Computed values

| crystal | system | theory | remark | result |
|---|---|---|---|---|
| methylated amorphous SiO2 (a model of SiOCH), with 2.8 Si-CH3 and 1.4 OH per nm² | reaction BuNH2 → C4H10N* + H* (by N-H scission, opening one of the surface's Si-O bonds; BuNH2 = butylamine), 1.45 nm² cell | ωB97M-V//r2SCAN+rVV10 | r2SCAN+rVV10 missed its lab check on barriers; a lower path may exist; one patch of a glass that a learned potential made; the slab may have a lower form | E_a from the adsorbed state 1.60 eV; ΔE_TS (vs. separated reactants) 0.56 eV |
| Si(111), with one H on each top Si atom | etch step (*Si)Si(OH)3 + H2O(g) → *SiH + Si(OH)4(g) (H2O breaking the last Si-Si back bond; once the site has reacted with 2 H2O), 1.15 nm² cell | HSE06-D3(BJ)//r2SCAN+rVV10 with a ωB97M-V cluster correction | r2SCAN+rVV10 missed its lab check on barriers | energy barrier from the adsorbed reactants to the transition state 1.40 eV; transition state energy E_TS referenced to the free reactants 0.94 eV |